Crystal; Symmetry; System; Functional; Remark; Surface energy per unit area [J/m²]
Al2GeO5; Cc; (10-1) surface; DFT (r2SCAN); may be polar; 1.72
W3CoB3; Cmcm; (010) surface, no spin; DFT (r2SCAN); -; 3.54